{"formula": "BaPtIrGa2", "sg": "I-4m2, No. 119", "xc": "hybrid DFT (HSE06)", "remark": "doubtful: it includes the strain energy of another functional's geometry", "ΔEf [eV/atom]": -0.74}
{"formula": "FePt4Ni4", "sg": "I4/mmm, No. 139", "case": "-0.8% uniaxial deformation along [100]", "xc": "EAM (force field)", "mean atomic volume [A^3/atom]": 12.4}
{"formula": "PbZrSe3", "sg": "Pnma, No. 62", "xc": "DFT (LDA)", "remark": "doubtful: it includes the strain energy of another functional's geometry", "ΔEf [eV/atom]": -0.97}
{"formula": "U3ReO12", "sg": "Im-3m, No. 229", "case": "+2.25% (110) biaxial strain, out-of-plane dimension fixed", "xc": "DFT-PBEsol", "magnetization M [μ_B/atom]": 0.05}